Within HISS, the point defect v_Hf (q = 0) in Ga6ZnHf [P4/mmm] (32-atom cell) is found to have a density of states within about 0.4 eV of the Fermi level of 0.322 states/eV per atom.
Ni2Pd13 [P-1] was studied in DFT-HSE06, where its density of states within about 0.4 eV of the Fermi level equals 0.571 states/eV per atom, its spin polarisation near the Fermi level equals -60.69 % and its largest spin moment on one atom equals 1.530 μB.
The point defect O_B (site 1 of 3) in YBaB12 [P4/mmm] (1 in 24) was studied in HSE12s+SOC, where its density of states within about 0.4 eV of the Fermi level equals 0.060 states/eV per atom.
Mn2WReTa4 [Pmm2] was studied in BEEF-vdW, where its density of states within about 0.4 eV of the Fermi level equals 0.501 states/eV per atom and its energy of mixing from Ta2WMn and Ta2ReMn in the Pmma structure equals 0.216 meV/atom.
The point defect C_i (q = 0) in CoLaC [P4_2/mmc] (24-atom cell) was studied in DFT-r2SCAN, where its density of states within about 0.4 eV of the Fermi level equals 0.561 states/eV per atom.
Within HSEsol, the point defect Cu_Mg in Rh3MgB [C2] (1 in 6) is found to have a density of states within about 0.4 eV of the Fermi level of 0.496 states/eV per atom.
The point defect K_Cs in NbCs2ClI5 [I4mm] (12.5% K) was studied in DFT-PBEsol, where its density of states within about 0.4 eV of the Fermi level equals 0.744 states/eV per atom.
Within r2SCAN+rVV10, the point defect Ge_Co (q = 0) (next to 2 As and 2 Ge) in Co4La2Ge3As [P4mm] (30-atom cell) is found to have a density of states within about 0.4 eV of the Fermi level of 0.575 states/eV per atom, a spin polarisation near the Fermi level of -8.72 %, a net spin moment of the cell of 9.961 μB and a largest spin moment on one atom of 1.304 μB.